Calculated properties

We ran DFT (PBEsol) on Sr2YScAg2S2Se4 in C2/m and found that its formation energy is -1.53 eV per atom.